DFT results

Within r2SCAN meta-GGA, alpha-TeO2 [P41212, no. 92] is found to have a static ε_r of 21.2. In the lab, TeO2 (P41212) shows a static permittivity of 23.4 (single crystal, 298 K).
CsZnAs [C2/m, no. 12] (at 4 GPa) was studied in r2SCAN meta-GGA, where its static ε_r equals 9.8.
LiNbO2 [P63/mmc, no. 194] (+2% biaxial strain parallel to (10-10)) was studied in DFT (PBEsol), where its static ε_r equals 16.7.
Within DFT (PBEsol), CsYSe2 [P-3m1] is found to have a static ε_r of 13.3.